| crystal | system | functional | remark | nearest Si neighbour distance from the W solute [angstrom] | nearest Co neighbour distance from the W solute [angstrom] | Bader charge of solute W [e] | Voronoi cell volume of the W solute [Å3] |
|---|---|---|---|---|---|---|---|
| W substituting for Si at the coincidence interface of Si-terminated CoSi2(111) with Ta-terminated WC-type TaN(0001) | most stable site, one solute atom per 0.86 nm², matched at 7:12 surface cells, rotated by 10.9°, TaN strained by -2.2% and -2.2% | r2SCAN meta-GGA | an idealized interface, with no sites tried inside the TaN | 2.42 | 2.69 | 0.42 | 13.1 |